Calculated properties

Within r²SCAN+rVV10, C2H7AsO2 (C2/c) is found to have a per-atom electron population of the occupied As(4p) states of 1.7, an occupied As 4p band center relative to the valence band maximum of -4.16 eV, a per-atom electron population of the occupied O(2p) states of 5.0 and an occupied O 2p band center relative to the valence band maximum of -2.01 eV.